With LDA, we obtain for theta-Al2O3 [C2/m] (-1% biaxial strain in the (001) plane) an E_strain of 2.424 meV per atom and a direction-averaged in-plane stress σip (positive for tension) of -3.848 GPa.
Calculations on NiAs-type MgTe [P63/mmc] (+1% (0001) biaxial strain) with AM05 yield an E_strain of 1.564 meV per atom and a direction-averaged in-plane stress σip (positive for tension) of 0.968 GPa.
Calculations on NbPO5 [P4/nmm] (-0.8% (100) biaxial strain) with r2SCAN+D3(BJ)-ATM yield an E_strain of 1.290 meV per atom and a direction-averaged in-plane stress σip (positive for tension) of -2.194 GPa.
With r²SCAN, we obtain for AgPS [Pnma] ((001) plane strained biaxially by +2.4%, remaining dimensions unchanged) an E_strain of 9.244 meV per atom and a direction-averaged in-plane stress σip (positive for tension) of 2.776 GPa.
With LDA, we obtain for 2H-WSe2 (shear strain of +6.75% between the [1-100] and [11-20] directions) an E_strain of 23.52 meV per atom and a shear stress τ of 5.645 GPa.
Calculations on SnMo2S5Se [Cm] (-1% (001) biaxial strain) with r2SCAN+rVV10 yield an E_strain of 1.349 meV per atom and a direction-averaged in-plane stress σip (positive for tension) of -1.060 GPa.
With GFN1-xTB (tight binding), we obtain for 3R-WS2 (shear strain of +1.5% between the [1-100] and [11-20] directions) an E_strain of 1.000 meV per atom and a shear stress τ of 1.258 GPa.
Calculations on zinc-blende BN (shear strain of +1.5% between the [110] and [001] directions) with CHGNet 0.3.0+D3(BJ) (machine-learned potential) yield an E_strain of 0.973 meV per atom and a shear stress τ of 3.637 GPa.
Calculations on wurtzite InP ((11-20) plane strained biaxially by -2.4%, remaining dimensions unchanged) with GFN1-xTB (tight binding) yield an E_strain of 16.33 meV per atom and a direction-averaged in-plane stress σip (positive for tension) of -4.278 GPa.
With r²SCAN, we obtain for In5AlP4Sb2 [P3m1] (-1.5% uniaxial strain along [1-100]) an E_strain of 1.214 meV per atom and a σ (uniaxial, tension positive) of -1.073 GPa.
Calculations on ZrSi2C3 [Imm2] (-2.4% (100) biaxial strain) with r²SCAN yield an E_strain of 21.45 meV per atom and a direction-averaged in-plane stress σip (positive for tension) of -12.05 GPa.
With PET-OMAD-S (machine-learned potential), we obtain for rhombohedral BaTiO3 [R3m] (+2.4% (0001) biaxial strain) an E_strain of 13.01 meV per atom and a direction-averaged in-plane stress σip (positive for tension) of 6.430 GPa.
Calculations on Hg3Zn5S5Se3 [P3m1] (-1.2% biaxial strain in the (0001) plane) with Stillinger-Weber (force field) yield an E_strain of 2.315 meV per atom and a direction-averaged in-plane stress σip (positive for tension) of -1.349 GPa.
With GGA-PBEsol, we obtain for ferroelectric LiTaO3 ((10-10) plane strained biaxially by +1.6%, remaining dimensions unchanged) an E_strain of 5.353 meV per atom and a direction-averaged in-plane stress σip (positive for tension) of 4.902 GPa.
With PET-OMat-S (machine-learned potential), we obtain for Mg2OS [Pmmn] ((001) plane strained biaxially by +1.6%, remaining dimensions unchanged) an E_strain of 5.008 meV per atom and a direction-averaged in-plane stress σip (positive for tension) of 3.386 GPa.
Calculations on A15 Ta3Sn (uniaxial strain ∥ [111]: -1.5%) with r²SCAN (remark: doubtful: the k-mesh, or the interpolation on it, may be too coarse) yield an E_strain of -0.182 meV per atom and a σ (uniaxial, tension positive) of -0.010 GPa.
With MACE-MPA-0 (machine-learned potential), we obtain for ordered MgSe0.25Te0.75 [R3m] (-0.8% (0001) biaxial strain) an E_strain of 0.942 meV per atom and a direction-averaged in-plane stress σip (positive for tension) of -0.591 GPa.
Calculations on CuSi2P3 [Imm2] (-3% (100) biaxial strain) with r²SCAN yield an E_strain of 22.81 meV per atom and a direction-averaged in-plane stress σip (positive for tension) of -6.905 GPa.
Calculations on Ga2AlBP4 [Amm2] (uniaxial strain ∥ [010]: -3%) with MACE-MPA-0 (machine-learned potential) yield an E_strain of 6.856 meV per atom and a σ (uniaxial, tension positive) of -3.956 GPa.
With PET-OMAD-S+D3(BJ) (machine-learned potential), we obtain for stishovite (SiO2) [P42/mnm] (uniaxial strain ∥ [100]: -2%) an E_strain of 3.186 meV per atom and a σ (uniaxial, tension positive) of -6.934 GPa.
With r²SCAN, we obtain for wurtzite GaN [P63mc] (-2.4% uniaxial strain along [1-100]) an E_strain of 6.312 meV per atom and a σ (uniaxial, tension positive) of -7.284 GPa.
With PET-OMat-S (machine-learned potential), we obtain for Bi2O2Se [I4/mmm] (+1% uniaxial strain along [100]) an E_strain of 0.498 meV per atom and a σ (uniaxial, tension positive) of 0.572 GPa.
With PET-MAD-S 1.6 (machine-learned potential), we obtain for cubic ZnS (+2% [001] uniaxial strain, lateral dimensions fixed) an E_strain of 2.609 meV per atom and a σ (uniaxial, tension positive) of 2.070 GPa.
With PET-OMAD-S+D3(BJ) (machine-learned potential), we obtain for ordered Cd0.2Mg0.8O [I-4m2] (shear strain of +2.25% between the [001] and [100] directions) an E_strain of 1.084 meV per atom and a shear stress τ of 1.207 GPa.
With CHGNet 0.3.0+D3(BJ) (machine-learned potential), we obtain for W3MoS5Se3 [P3m1] (uniaxial strain ∥ [11-20]: -0.8%) an E_strain of 0.457 meV per atom and a σ (uniaxial, tension positive) of -1.011 GPa.
Calculations on HgHfCl6 [R-3] (+4.5% uniaxial strain along [0001], other dimensions held) with r2SCAN+D3(BJ)-ATM yield an E_strain of 8.050 meV per atom and a σ (uniaxial, tension positive) of 2.173 GPa.
With r2SCAN+rVV10+SOC, we obtain for pyrochlore Lu2Ti2O7 [Fd-3m] (uniaxial strain ∥ [001]: -1%) an E_strain of 1.133 meV per atom and a σ (uniaxial, tension positive) of -3.215 GPa.
With r²SCAN, we obtain for Ir4P4Te3S [R3] (-3% (0001) biaxial strain) an E_strain of 32.82 meV per atom and a direction-averaged in-plane stress σip (positive for tension) of -10.30 GPa.
Calculations on HT-LiCoO2 (+3.6% [1-100] uniaxial strain, lateral dimensions fixed) with GGA-PBEsol yield an E_strain of 11.18 meV per atom and a σ (uniaxial, tension positive) of 12.30 GPa.
With vdW-DF2, we obtain for Hf2SnSSe5 [P3m1] (uniaxial strain ∥ [11-20]: +0.8%) an E_strain of 0.484 meV per atom and a σ (uniaxial, tension positive) of 0.715 GPa.
With PET-MAD-S 1.6 (machine-learned potential), we obtain for AgCuCdSnSeS3 [P1] (-1.5% biaxial strain in the (010) plane) an E_strain of 2.271 meV per atom and a direction-averaged in-plane stress σip (positive for tension) of -0.998 GPa.
With GGA-PBEsol, we obtain for AlBN2 [P-4m2] (+1.5% (110) biaxial strain) an E_strain of 4.841 meV per atom and a direction-averaged in-plane stress σip (positive for tension) of 6.462 GPa.